Q: What does DFT (r2SCAN) give for the (001) surface of Ti2CoAl8 (P4/mmm) (no spin)?
A: The surface energy per unit area is 1.63 J/m^2.

Task: estimate the DFT-PBEsol result for the (10-14) facet of Ta2Cr2C3 (R-3m) (spin polarization neglected).
Answer: surface energy per unit area 2.44 J/m^2

Q: What does DFT (r2SCAN) give for the (31-1) facet of Zr2NiGa3 (Cm) (spin polarization neglected)?
A: The surface energy per unit area is 1.66 J/m^2.

Task: estimate the DFT (r2SCAN) result for the (10-17) facet of Y8C3N (R-3m).
Answer: surface energy per unit area 1.28 J/m^2

Q: What does r2SCAN+rVV10 give for the (211) surface of A15 Zr3Au (Pm-3n)?
A: The surface energy per unit area is 2.06 J/m^2.

Task: estimate the DFT (r2SCAN) result for the (10-11) facet of YIr3 (R-3m).
Answer: surface energy per unit area 2.13 J/m^2

Task: estimate the r2SCAN+rVV10 result for the (001) facet of K2ThS3 (C2/m).
Answer: surface energy per unit area 0.57 J/m^2

Q: What does DFT (r2SCAN) give for the (131) facet of Y2GeP (Cmcm)?
A: The surface energy per unit area is 1.11 J/m^2.

Task: estimate the DFT (r2SCAN) result for the (041) surface of LiSnI3 (Cmc21).
Answer: surface energy per unit area 0.11 J/m^2

Task: estimate the DFT (r2SCAN) result for the (21-31) facet of W2C (P-31m).
Answer: surface energy per unit area 2.97 J/m^2

Task: estimate the DFT (r2SCAN) result for the (211) facet of BeAl2O4 (Pnma) (remark: may be polar).
Answer: surface energy per unit area 2.29 J/m^2

Q: What does r2SCAN+rVV10 give for the (101) facet of Sr5Mo2N7 (P-1)?
A: The surface energy per unit area is 1.00 J/m^2.

Q: What does r2SCAN+rVV10 give for the (14-50) surface of La6MoO12 (R-3)?
A: The surface energy per unit area is 1.04 J/m^2.

Q: What does r2SCAN+rVV10 give for the (01-12) facet of Mg3Al2S6 (R3)?
A: The surface energy per unit area is 0.65 J/m^2.

Q: What does DFT (r2SCAN) give for the (11-2) facet of La2NiRhO6 (P2_1/c) (remark: may be polar)?
A: The surface energy per unit area is 1.50 J/m^2.

Q: What does DFT (r2SCAN) give for the (111) surface of Nb3Rh7 (Cmmm)?
A: The surface energy per unit area is 2.64 J/m^2.